Simulation summary

Calculations on the reaction C4H9S* + NH3 → BuSH + NH2* at a full inhibitor layer of butanethiol (bound by BuSH → C4H9S* + ½ H2; 5.7 per nm²) on clean Ru(0001) surface (slab cell with a surface area of 1.57 nm²) with RPBE//r2SCAN+rVV10 (remark: r2SCAN+rVV10 missed its lab check on layers' densities and losses) yield a reaction energy from the separated reactants to the adsorbed products of 2.03 eV, a reaction energy from the separated reactants to the separated products of 0.19 eV and an E_des of the gaseous product of -1.84 eV.
With ωB97M-V/SMD//B3LYP-D4, we obtain for the aqueous cleavage of the Si-N bond of Si(NH2)3-NHSi(NH2)3 (a cluster model of silicon nitride) by HF2⁻ (3 further explicit waters, etchant at 1 mol/L, associative path) (remark: this method missed its lab check) a Gibbs free energy of association of the separated reactants into the reactant complex at 25 °C of 13.0 kJ mol⁻¹, a G(TS1) − G(separated reactants) for Si–F formation at 25 °C of 25.8 kJ mol⁻¹, a ΔG for forming the first intermediate, an adduct, from the separate reactants at 25 °C of -27.6 kJ mol⁻¹, a G_rel of intermediate 2 (adduct, 25 °C, reference: reactants at infinite separation) of 25.8 kJ mol⁻¹, a ΔG(separated reactants → H-transfer TS3) at 25 °C of 28.8 kJ mol⁻¹ and a ΔG(INT3, adduct) vs. separated reactants at 25 °C of -0.6 kJ mol⁻¹.
Calculations on a surface Si atom (bonded to 4 Ni and Si, and to C of the adsorbate; 0.1 Å above the adsorbate-free surface's top heavy atom) beside intact adsorbed CO2 on bare, unpassivated NiSi(010) (space group No. 62, Pnma setting, b shortest) (surface coverage 0.89 nm⁻²) with r2SCAN ΔSCF on r2SCAN+rVV10 geometries (remark: its lab check passed, but had no case like this; the thin slab distorts; the surface is metastable, as it has a lower form) yield a Si 2p3/2 binding energy (referenced to the Fermi level, calibrated to one measured line) of 99.21 eV, a Si 2p3/2 core-level shift with respect to the substrate line of -0.36 eV, a Si 2p3/2 XPS shift due to initial-state effects, measured from the substrate's own peak of -0.35 eV and a core-hole screening contribution to the Si 2p3/2 BE shift relative to the substrate signal of -0.01 eV.
With CCSD(T)//ωB97X-D3(BJ), we obtain for the dipolar dissociation (DD) channel e⁻ + TeI3 → I⁻ + [TeI2]⁺ + e⁻ (gas phase) (remark: not checked against measurements) a thermochemical threshold E_th(0 K) of 5.71 eV.
Calculations on N(i)–F(O) in monoclinic HfO2 [P2_1/c, monoclinic] (S = 1/2 center of charge +1 and roughly C1 symmetry, on the O site coordinated by 3 Hf at 2.08 Å on average) with PBEsol on HSE06 geometries (remark: this charge is never the stable one) yield a total net spin on fluorine atoms of 0.00 electrons, a total net spin on hafnium atoms of 0.00 electrons, a total net spin on nitrogen atoms of 0.65 electrons and a total net spin on oxygen atoms of 0.34 electrons.
With r2SCAN ΔSCF on r2SCAN+rVV10 geometries, we obtain for a C atom (bonded to 3 H and Al; C-Al 1.97 Å) of intact adsorbed AlMe3 on OH-terminated amorphous InGaZnO4 (6.9 OH nm⁻²) (surface coverage 0.86 nm⁻²) (remark: not checked against measurements; one small patch, and a learned potential made the glass; the surface is metastable, as it has a lower form; at best metastable, as a reacted form is lower) a ΔE_B(C 1s) relative to gaseous Me3Al (reference C bound to 3 H and Al) of -1.78 eV, a C 1s core-electron binding-energy shift excluding final-state relaxation, relative to C coordinated by 3 H and Al in gas-phase AlMe₃ of -0.99 eV and a final-state (screening) part of the C 1s shift (relative to C bonded to 3 H and Al in gaseous AlMe3) of -0.79 eV.
With ωB97M-V/SMD//B3LYP-D4 with no outer waters, we obtain for [Fe(C2H7O7P2)(H2O)4]²⁺ dissolved in water (octahedral, sextet, ligand bound by 2 phosphoryl O, protonated at alcohol O and phosphoryl O ×3; ligand, in any protonation state: 1-hydroxyethane-1,1-diphosphonate) a lowest Wiberg bond order from Fe to the ligand's phosphoryl O of 0.30, a highest Wiberg bond order from Fe to the ligand's phosphoryl O of 0.41, a smallest Wiberg bond order among the Fe–OH2 bonds of 0.22 and a largest Fe–O(water) Wiberg bond index of 0.25.
With r2SCAN ΔSCF on r2SCAN+rVV10 geometries, we obtain for a C atom (in a molecule with no bond to the surface; bonded to 2 H, N and C; one of 4 alike) of intact adsorbed SiH2(NEt2)2 on OH-terminated amorphous SiO2 (4.1 OH nm⁻²) (surface coverage 0.69 nm⁻²) (remark: its lab check passed, but had no case like this; one small patch, and a learned potential made the glass; the surface is metastable, as it has a lower form) a binding energy E_b of the carbon 1s level with respect to the vacuum level of the surface without adsorbates (calibrated to one measured line) of 291.02 eV.
Calculations on 6-atom Co nucleus on an Ag(111) substrate (minimum-energy configuration found, non-reacted with the surface) with r2SCAN+rVV10 (remark: this method missed its lab check) yield a cluster binding energy per atom vs. separated adatoms on the surface (positive = bound) of 0.77 eV, an E_detach (one atom to an isolated adatom) of 1.16 eV, a per-atom atomization energy of the supported cluster, to free atoms and the bare surface of 3.37 eV, a fragmentation energy into adsorbed clusters of 4 and 2 atoms of 1.75 eV and a fragmentation energy into adsorbed clusters of 3 and 3 atoms of 1.85 eV.
Calculations on a full inhibitor layer of 3-hexyne (bound by hexyne + H* → C6H11*) on a-WO3 surface (4.1 OH nm⁻²) representing the native oxide of tungsten (1.46 nm² surface unit cell, packing density 2.7 molecules/nm²) with rev-vdW-DF2//r2SCAN+rVV10 (remark: r2SCAN+rVV10 missed its lab check on layers' densities and losses; one patch of a glass that a learned potential made) yield a mean per-molecule reaction energy (ΔE) of -1.59 eV and an energy change on re-adsorption of the most loosely bound inhibitor molecule of -1.27 eV.
Calculations on the gas-phase dissociation W(iPr)F5⁻ → W(iPr)F4 + F⁻ with ωB97M-V//ωB97X-D3(BJ) (remark: not checked against measurements) yield a reaction energy for dissociation at 0 K of 3.73 eV.
Calculations on aqueous [Ni(NH3)3(OH)(H2O)2]⁺ (octahedral, triplet) with B3LYP-D4/C-PCM with no outer waters yield a Ni–N(ammine) bond distance of 2.094 Å, a Ni–OH bond length of 2.060 Å, a shortest Ni–OH2 bond length of 2.256 Å and a d_max(Ni–OH2) of 2.264 Å.